LaSc2Zn [P4mm] / N12 / volume per atom 24.6 Å³/atom
orthorhombic Al2W [Cmcm, No. 63], under 1.5 GPa / PBEsol / volume per atom 14.8 Å³/atom